Simulation summary

Cs2Li4MoO6 (P-3m1) by PBEsol (remark: without LO-TO splitting) -> highest zone-center phonon frequency 739 cm-1
AgTl5 (I4/mcm) by r²SCAN (remark: without LO-TO splitting) -> highest zone-center phonon frequency 92 cm-1
Nb2In (I4/mmm) by HSE06 (remark: without LO-TO splitting) -> highest zone-center phonon frequency 220 cm-1
C20H8Cl4N2 (P21/c), at 4 GPa by r2SCAN+D3(BJ) (remark: without LO-TO splitting) -> highest zone-center phonon frequency 3268 cm-1
Li2Ta2Se3S (P3m1) by PET-OMAD-S (machine-learned potential) (remark: without LO-TO splitting) -> highest zone-center phonon frequency 362 cm-1
Mn2Ni4SiGe (P4/mmm) by PBEsol (remark: without LO-TO splitting) -> highest zone-center phonon frequency 330 cm-1
Rh2Ir4In7Sn (Pm) by PET-OMat-S (machine-learned potential) (remark: without LO-TO splitting) -> highest zone-center phonon frequency 190 cm-1
tetragonal CHN by HSE06+D3 (remark: without LO-TO splitting) -> highest zone-center phonon frequency 3207 cm-1